According to MEAM (force field), MnFe (space group Pm-3m) has a structural energy difference relative to the Pmma form of 15.25 meV per atom.
According to SevenNet-0 (machine-learned potential), Zn5Se4Te (space group R3m) has a ΔH_f of -0.66 eV/atom.